At the r2SCAN meta-GGA level, a neutral Ti-site vacancy (VTi) (3-fold site) in PtTi$_3$C$_2$ (space group #194) (48-atom simulation cell, with respect to the elemental phases) shows a formation energy of 4.90 eV.
According to PET-OMat-S (machine-learned potential), a neutral Al-on-Ga antisite (site 3 of 4) in Ga4Al4P7As (space group R3m) (48-atom cell, from the pure elements) has a formation energy of -0.41 eV.
At the DFT (PBEsol) level, a neutral As vacancy (site 4 of 8) in In7AlAs8 (space group R3m) (48-atom cell, from the pure elements) (remark: doubtful) shows a formation energy of 2.37 eV.
According to MACE-MPA-0 (machine-learned potential), a neutral Au-site vacancy (VAu) (5-fold site) in Zn$_4$Au$_3$PdBa$_2$ (space group #115) (30-atom simulation cell, with respect to the elemental phases) has a formation energy of 1.51 eV.
At the r2SCAN meta-GGA level, a neutral La-site vacancy (VLa) (site 2 of 3) in LuLa$_3$O$_6$ (space group #6) (30-atom simulation cell, with respect to the elemental phases) shows a formation energy of 12.55 eV.
At the SCAN+rVV10 level, a neutral He interstitial in SrAs (space group P-6m2) (32-atom cell, As-rich) (remark: doubtful: it includes the strain energy of another functional's geometry) shows a formation energy of 0.36 eV.
According to DFT (PBEsol), a neutral Sc-site vacancy (VSc) (site 1 of 3) in Ga$_2$InSc$_3$N$_6$ (space group #38) (24-atom simulation cell, with respect to the elemental phases) has a formation energy of 9.09 eV.
At the PET-OMat-S+D3(BJ) (machine-learned potential) level, neutral interstitial He ($\mathrm{He_{i}}$) in Eu$_2$H$_3$Br (space group #164) (24-atom simulation cell, with respect to the elemental phases) shows a formation energy of 0.41 eV.
According to PET-OMat-S (machine-learned potential), the neutral Te self-interstitial ($\mathrm{Te_{i}}$) in ordered Cd$_{0.2}$Zn$_{0.8}$Te (space group #8) (30-atom simulation cell, with respect to the elemental phases) has a formation energy of 2.11 eV.
At the DFT-LDA level, a neutral O interstitial in AuRhO2 (space group P63/mmc) (32-atom cell, from the pure elements) (remark: doubtful: it includes the strain energy of another functional's geometry) shows a formation energy of 0.40 eV.
At the MS-PBEl level, a neutral Si antisite on the Li site (SiLi) in IrLi$_2$Si$_3$ (space group #194) (36-atom simulation cell, with respect to the elemental phases) (remark: doubtful: it includes the strain energy of another functional's geometry) shows a formation energy of 1.66 eV.
According to optB88-vdW, a neutral N-site vacancy (VN) in anti-ReO3-type sodium nitride (supercell size: 32 atoms, chemical potential limit: N-rich) (remark: doubtful: it includes the strain energy of another functional's geometry) has a formation energy of 0.10 eV.
According to SevenNet-l3i5 (machine-learned potential), a neutral Mg antisite on the Pd site (MgPd) (site 4 of 5) in Pd$_{14}$TiMg (space group #123) (32-atom simulation cell, with respect to the elemental phases) has a formation energy of -0.72 eV.
At the TPSS level, a neutral vanadium-site vacancy ($\mathrm{v_{V}}$) (next to 6 O) in V$_3$MgO$_4$F$_4$ (space group #6) (24-atom simulation cell, with respect to the elemental phases) (remark: doubtful: it includes the strain energy of another functional's geometry) shows a formation energy of 3.65 eV.
At the r²SCAN+SOC level, a neutral Ba-on-In antisite (site 3 of 3) in BaAg6In6 (space group C2/m) (26-atom cell, from the pure elements) (remark: doubtful: it includes the strain energy of another functional's geometry) shows a formation energy of 0.88 eV.
At the TM level, a neutral O interstitial in NaAgF4 (space group I4/mcm) (24-atom cell, from the pure elements) (remark: doubtful: it includes the strain energy of another functional's geometry) shows a formation energy of 1.98 eV.
At the mBEEF level, a neutral Se vacancy (next to 3 Hf) in HfTaS2Se2 (space group P3m1) (24-atom cell, from the pure elements) (remark: doubtful: it includes the strain energy of another functional's geometry) shows a formation energy of 3.31 eV.
According to vdW-DF-cx, a neutral Ru-site vacancy (VRu) in Al$_9$Ru$_2$Y$_3$ (space group #71) (28-atom simulation cell, with respect to the elemental phases) (remark: doubtful: it includes the strain energy of another functional's geometry) has a formation energy of 2.24 eV.
At the HSE06 hybrid DFT level, a neutral Pt-site vacancy (VPt) in Rh$_2$Pt$_2$Ca$_3$Ge$_4$ (space group #71) (33-atom simulation cell, with respect to the elemental phases) (remark: doubtful: it includes the strain energy of another functional's geometry) shows a formation energy of 2.21 eV.
At the DFT (PBEsol) level, neutral interstitial O ($\mathrm{O_{i}}$) in SnAuSb$_2$ (space group #122) (32-atom simulation cell, with respect to the elemental phases) shows a formation energy of -1.35 eV.
According to DFT (PBEsol), a neutral Ir antisite on the W site (IrW) (site 3 of 5) in CuIr$_5$MoW$_5$ (space group #6) (24-atom simulation cell, with respect to the elemental phases) has a formation energy of -0.10 eV.
According to SOGGA11, a neutral Pt-site vacancy (VPt) (4-fold site) in Pt$_4$La$_3$Ge$_2$Si$_2$ (space group #71) (33-atom simulation cell, with respect to the elemental phases) (remark: doubtful: it includes the strain energy of another functional's geometry) has a formation energy of 1.50 eV.
According to DFT (PBEsol), a neutral Cu antisite on the Al site (CuAl) (next to 8 Cu and 4 Ni) in Al$_2$Cu$_5$Ni (space group #123) (32-atom simulation cell, with respect to the elemental phases) has a formation energy of 1.25 eV.
According to DFT (PBEsol), a neutral Ga-site vacancy (VGa) in GaPd$_3$Ca$_2$ (space group #166) (24-atom simulation cell, with respect to the elemental phases) has a formation energy of 2.45 eV.